First-principles data

Compound & Space group & Case & Method & Remark & Result \\
\hline
aqueous cleavage of the Si-Cl bond of Si(OSiH3)(OH)2-Cl (a cluster model of SiO2 with leftover Cl) by acid hydrolysis with H3O⁺ & - & 3 additional explicit water molecules, 1 M etchant, associative mechanism & DLPNO-CCSD(T)/CBS//B3LYP-D4 plus ωB97M-V/SMD solvation & this method missed its lab check; the change with temperature is unreliable; probably too high, as the hydronium must stay beside the bond & log10(k$_{Eyring}$/s⁻¹) per bond at 80 °C with 1 mol/L etchant 0.4; log10(k$_{Eyring}$/s⁻¹) per bond at 160 °C with 1 mol/L etchant 0.7 \\
hydroxylated monoclinic HfO2(-111), with 2.3 terminal OH and 2.3 bridging OH per nm² & - & surface Hf atom (bonded to 6 O, and to Br of the adsorbate; 1.8 Å below the adsorbate-free surface's top heavy atom; one of 3 alike) beside reacted HfBr4 (split into Br3Hf (on Hf and O) and Br (on Hf)), coverage 0.76 per nm² & HSE06 ΔSCF on r2SCAN+rVV10 geometries & its lab check passed, but had no case like this; other products may be lower; less sure for a transition metal in a compound & ΔE$_B$(Hf 4f7/2) relative to the substrate line 0.15 eV \\
clean (110) surface of AlAs & - & reaction AsH2C(CH3)3(g) → AsHC(CH3)3* + H* (dissociative adsorption; AsHC(CH3)3 goes to the Al atom and H to the As atom) at two bonded surface atoms (bare Al and bare As), in-plane supercell area 1.36 nm² & transition-state theory on rev-vdW-DF2//r2SCAN+rVV10 & r2SCAN+rVV10 missed its lab check on barriers & log10(k/s⁻¹) from the adsorbed state at 400 °C 4.9; log10(k/s⁻¹) from the adsorbed state at 550 °C 6.4; log10(k/s⁻¹) from the adsorbed state at 700 °C 7.4 \\
the reaction SiH2Cl2* → SiHCl2* + H* on Si-terminated TaSi2(10-12) & - & - & r2SCAN+rVV10//rev-vdW-DF2 & not checked against measurements & Δ$_r$E for separately adsorbed species -0.46 eV \\
GaAs & F$\bar{4}$3m & ordered alloy with Zn substituting for 1 of 8 Ga atoms, cell formula Ga$_7$ZnAs$_8$, SG F$\bar{4}$3m, charge 0, shear plane (111), shear direction [11$\bar{2}$], other σ$_{ij}$ = 0 & r²SCAN & - & true shear stress τ at γ = 21% 4.82 GPa; true shear stress τ at γ = 24.5% 5.28 GPa; true shear stress τ at γ = 28% 5.64 GPa; true shear stress τ at γ = 31.5% 5.92 GPa; true shear stress τ at γ = 35% 6.11 GPa; true shear stress τ at γ = 38.5% 6.13 GPa \\
HMe-amd adsorbed on Al/Ir-terminated IrAl(110) & - & HMe-amd: N,N'-dimethylacetamidine & detailed balance with unit sticking on r2SCAN+rVV10//rev-vdW-DF2 & the same calculation in rev-vdW-DF2 missed its lab check on binding energies & log10 k$_{des}$ (s⁻¹) at 200 °C 1.5; log10 k$_{des}$ (s⁻¹) at 300 °C 4.8; log10 k$_{des}$ (s⁻¹) at 400 °C 7.0 \\
polar orthorhombic Hf$_{0.5}$Zr$_{0.5}$O$_2$ (space group 29) with cation-site Gd at 6.25% and compensating O vacancies on 1.56% of the O sublattice & - & Hf$_{15}$Zr$_{15}$Gd$_2$O$_{63}$ SQS (one configuration), (001) film strained biaxially by -1%, collective polarization reversal, anions crossing the cation planes, Pbcm-mediated & LDA & not checked against measurements & polarisation switching barrier 143.4 meV per formula unit; ΔE(reversed − initial), same dopant site occupancy 2.9 meV per formula unit; half of the polarisation reversal 2P_s along the c-axis 66.4 μC cm⁻² \\
α-cristobalite SiO2(101) with 4.9 single silanols per nm² & - & band of the N-N stretch of NH2 bonded to Hf and N (mixed with the wag of NH2 bonded to Hf and N; one mode per cell) at the reacting site after the step O-HfCl3* + N2H4 → O-HfCl2(NHNH2)* + HCl (earlier: HfCl4 binds at O-H and loses Cl as HCl), 1.6 nm² cell & rev-vdW-DF2 & not checked against measurements; the product may have lower forms & IR band intensity per simulation cell (electric field along the surface normal) 0.3 km/mol \\
C on B's site beside a vacancy of N in free-standing monolayer h-BN & - & - & HSE06 & not checked against measurements & formation energy when neutral (from graphite, α-B and N2 gas) 10.30 eV \\
gaseous OsH3 & - & name: osmium trihydride & ωB97X-D3(BJ) & - & zero-point energy 0.556 eV \\
amorphous InGaZnO$_4$ cooled from the melt at 3 K/ps & - & O atom (bonded to 1 In, 1 Ga and 2 Zn; 3.71 Å from the defect) at interstitial H (charge -1; as H on metal; nearest metals Zn at 1.7 Å, In at 2.0 Å, Ga at 2.4 Å, Zn at 3.0 Å and Ga at 3.1 Å) & r²SCAN & not checked against measurements; a learned potential made the glass; usually not the lowest form at this charge; without the cell's charged background, about 0.2 eV higher per unit of positive charge; with the core hole its sign may differ & initial-state O 1s core-level binding energy shift relative to the O average in the defect-free film -0.25 eV; initial-state ΔBE(O 1s) vs. the same atom without the defect -0.30 eV \\
pristine W(110) & - & reaction Mo(PhEt)2 → C16H19Mo* + H* (by C-H scission; Mo(PhEt)2 = bis(ethylbenzene)molybdenum) at a full inhibitor layer of 3-hexyne (bound by hexyne → C6H9* + ½ H2; 3.4 per nm²), in-plane cell area 1.48 nm² & rev-vdW-DF2//r2SCAN+rVV10 & not checked against measurements; a structure isn't fully relaxed & apparent activation energy relative to the separated reactants 1.35 eV; transition-state energy difference between the inhibited and uninhibited surfaces (inhibited − uninhibited, each at its best site) 4.60 eV; reaction energy from the separated reactants to the adsorbed products 0.82 eV \\
fluorinated monoclinic ZrO2(-111), with 18.0 F per nm² & - & ligand transfer F* + HCl → Cl* + HF, which hands Cl to a top Zr atom (originally bonded to 5 F and 3 O), 1.33 nm² cell & RPBE//r2SCAN+rVV10 & not checked against measurements; the starting site has a lower form; the surface is metastable, as it has a lower form & adsorption energy of the unreacted molecule (negative = exothermic) 0.27 eV \\
isolated system of one neutral scandium atom and one neutral indium atom & - & lowest state found, head-on (180° c.m. scattering), c.m. energies & scalar-relativistic LDA & not checked against measurements & closest-approach distance at 1000 eV 0.601 Å; closest-approach distance at 3000 eV 0.4124 Å \\
amorphous In-Zn oxide (In:Zn = 1:2) & - & In atom (neighbours O at 2.10, 2.16, 2.16, 2.22, 2.30 and 2.56 Å; nearest metal Zn at 3.06 Å; 4.36 Å from the defect) at interstitial H (charge 0; as H on metal; nearest metals Zn at 1.7 Å, In at 2.4 Å, Zn at 2.8 Å, In at 2.9 Å and Zn at 3.1 Å) & HSE06 on r2SCAN geometries & a learned potential made the glass; the structure isn't a minimum in HSE06; this form is never the stable one in HSE06 & atomic s spin population ρ$_s$ in the PAW sphere -0.003 electrons; n$_p$↑ − n$_p$↓ within the atomic PAW sphere 0.000 electrons; atomic d spin population ρ$_d$ within the PAW radius 0.001 electrons \\
alpha-Al$_2$O$_3$ & R$\bar{3}$c & C$_{\mathrm{Al}}$ defect, charge 0, spin 1/2, about C3 symmetry, nucleus: O with 3 Al at 1.76 to 1.86 Å, 2.63 Å from the atom with the most spin, mean of 3 alike & HSE06 & - & isotropic hyperfine parameter a for ¹⁷O -5.38 MHz; b(¹⁷O) in A∥ = a + 2b -2.32 MHz; ¹⁷O quadrupolar coupling constant C$_Q$ 3.38 MHz; EFG asymmetry parameter η 0.52; Voronoi spin population of the atom 0.014 electrons; s contribution to the site's PAW-sphere spin magnetisation 0.001 electrons \\